amorphous In-Zn oxide (In:Zn = 2:1), O atom (bonded to 4 In; 3.27 Å from the defect) at interstitial H (charge +1; as a hydroxyl; nearest metals Zn at 2.7 Å, In at 2.7 Å, In at 2.9 Å, Zn at 3.0 Å and In at 3.2 Å) by r²SCAN (remark: not checked against measurements; a learned potential made the glass; without the cell's charged background, about 0.2 eV higher per unit of positive charge; with the core hole its sign may differ) → initial-state O 1s core-level binding energy shift relative to the O average in the defect-free film 0.30 eV, initial-state contribution to the O 1s binding energy shift, referenced to the same atom with no defect present 0.03 eV
m-HfO2, vacancy-Zr pair (V(O)–Zr(Hf)), on the O site with 4 Hf neighbours at a mean 2.20 Å, net spin 0 μB at charge 0 and 1 μB at charge -1 by HSE → (0/-) CTL above the VBM 5.17 eV, (0/-) CTL below the CBM 0.55 eV
Σ5 (310)[001] symmetric tilt grain boundary in bcc Ta by r²SCAN + Landauer transport (remark: this method missed its lab check) → area-specific resistance 1.32 fΩ m², ⟨R⟩, average electron reflection probability 69.9 %, G/A (Landauer) 0.5308 ×10¹⁵ S/m²
a shorted capacitor of polar (Pca21) HfO2 (001) between N-ended WN(0001) electrodes, 8 cation planes thick, NiAs-type WN strained to fit the film, abrupt single-domain model, polarization counted from cubic fluorite, planes counted from the interface that the polarization points away from by r²SCAN+rVV10 (remark: not checked against measurements; the electrode is strained by up to 6.7%; an electrode reconstructed) → average atoms-in-molecules (AIM) charge per cation in cation layer 1 2.61 e, average atoms-in-molecules (AIM) charge per cation in cation layer 2 2.64 e, average atoms-in-molecules (AIM) charge per cation in cation layer 3 2.64 e, average atoms-in-molecules (AIM) charge per cation in cation layer 4 2.65 e, average atoms-in-molecules (AIM) charge per cation in cation layer 5 2.65 e, average atoms-in-molecules (AIM) charge per cation in cation layer 6 2.65 e